Simulation summary

| formula | system | method | remark | ¹⁷O A_iso [MHz] | anisotropic ¹⁷O hyperfine coupling constant b (A∥ = a + 2b) [MHz] | eQV_zz/h at the ¹⁷O nucleus [MHz] | quadrupolar asymmetry parameter ηQ | net spin within the atom's Voronoi cell [electrons] | Ns↑ − Ns↓ in the atom's PAW sphere [electrons] |
|---|---|---|---|---|---|---|---|---|---|
| ferroelectric orthorhombic HfO2 | strontium-strontium pair (Sr_Hf–Sr_Hf), charge 0, spin 1, about C1 symmetry, nucleus: O with 3 Hf at 2.12 to 2.22 Å and 1 O at 2.23 Å, 5.15 Å from the atom with the most spin | HSE06 hybrid DFT | the electron may be partly the host's own | -30.3 | -36.9 | -6.11 | 0.13 | 0.453 | 0.011 |